DFT results

Q: What does DFT (LDA) give for a sheet of alpha-GeSe (Pnma) (2 layers) (remark: doubtful)?
A: The cleaving energy is 0.42 J/m^2.

Q: What does DFT (LDA) give for NaCl-type zinc sulfide (remark: doubtful)?
A: The density of electronic states g(E) within roughly 0.4 eV on either side of the Fermi level is 0.145 states/eV per atom.

Task: estimate the DFT-PBE result for monoclinic NaLi<sub>2</sub>N<sub>3</sub>C<sub>3</sub>O<sub>3</sub> (#8).
Answer: volume per atom 12.6 Å³/atom

Task: estimate the DFT-PBE result for a Co-for-Ti substitution in O3-NaTiO<sub>2</sub> (1 in every 7 substituted) (remark: doubtful).
Answer: energy of substitution 2.90 eV

Q: What does DFT-PBEsol give for a Bi-for-Se substitution in a sheet of PtSSe (1 in every 12 substituted)?
A: The unit-cell edge length a is 3.621 angstrom, the z<sub>max</sub> − z<sub>min</sub> of the atomic positions is 2.957 angstrom, the mean dopant–neighbour distance over the 3 closest atoms is 2.717 angstrom and the relative variation of the area per atom is 0.359 %.

Q: What does DFT-PBE give for a vanadium-for-Ti substitution in orthorhombic titanium dioxide (TiO<sub>2</sub>) (#62) (1 in every 8 substituted)?
A: The total spin magnetic moment of the cell is 1 μ_B and the largest on-site spin moment is 0.851 μ_B.

Q: What does PBE+D3(BJ) give for gray arsenic?
A: The unit-cell edge length a is 3.787 angstrom, the lattice parameter c is 10.10 angstrom, the mass density is 5.952 g/cc, the average nearest-neighbor distance is 2.535 angstrom and the average interlayer distance d is 3.366 angstrom.
In experiments on As (R-3m), a = 3.76, c = 10.55 Å (α (A7), hexagonal axes) and the density is 5.7 g/cm³ (trigonal, native mineral).

Q: What does HSE06@PBE give for a sheet of monoclinic In<sub>3</sub>Ga<sub>3</sub>Se<sub>4</sub>Te<sub>2</sub> (#8) (number of layers: 2) (remark: doubtful)?
A: The electron affinity (EA) is 3.91 eV.

Task: estimate the WC result for the (010) surface of TaW (Cmmm) (11.5 Å film).
Answer: density of electronic states g(E) within roughly 0.2 eV on either side of the Fermi level 0.810 states/eV per atom

Q: What does DFT-PBE give for a (1 0 0)-oriented surface of tetragonal HZO (HfZrO<sub>4</sub>) (#119) (slab thickness = 8.0 Å)?
A: The electron affinity (EA) is 2.79 eV.

Q: What does DFT-PBEsol give for orthorhombic NiBiP (#29)?
A: The E<sub>f</sub> is -0.15 eV per atom.

Task: estimate the DFT-PBE result for a N-for-O substitution in tetragonal lanthanum phosphate (LaPO<sub>4</sub>) (#141) (1 in every 24 substituted).
Answer: unit-cell edge length a 7.321 angstrom, lattice parameter c 6.349 angstrom, average distance from the dopant site to its nearest neighbor 1.639 angstrom and volumetric strain based on volume per atom 0.610 %